First-principles data

dried a-SiO2 slab with a free OH coverage of 1.4 nm⁻² and strained Si exposed at the surface, C atom (in C5H13AlO; bonded to H, O and 2 C) of reacted AlMe2(OiPr) (inserted into a surface Si-O bond), surface concentration Γ = 0.69 nm⁻²
functional: r2SCAN ΔSCF on r2SCAN+rVV10 geometries
remark: not checked against measurements; one small patch, and a learned potential made the glass; the surface is metastable, as it has a lower form; other products may be lower
carbon 1s core-electron binding energy shift (ΔCEBE) relative to C bonded to H, O and 2 C in gaseous (CH3)2AlOCH(CH3)2: 1.32 eV
initial-state part of the C 1s shift (relative to C bonded to H, O and 2 C in gaseous AlMe2(OiPr)): 2.02 eV
final-state (screening) part of the C 1s shift (relative to C bonded to H, O and 2 C in gaseous AlMe2(OiPr)): -0.70 eV